We ran r²SCAN-D4//PBE0-D3(BJ) on the gas-phase reaction [Mg(Me-amd)2]2 → 2 Mg(Me-amd)2 (Me-amd: N,N'-dimethylacetamidinato) (remark: not checked against measurements) and found that its ΔH_298K of dissociation is 128.5 kJ/mol.
We ran r²SCAN-D4//PBE0-D3(BJ) on the gas-phase reaction Cu2(Me-amd)2 → 2 Cu(Me-amd) (Me-amd: N,N'-dimethylacetamidinate) (remark: not checked against measurements) and found that its dissociation enthalpy (T = 298 K) is 461.8 kJ/mol.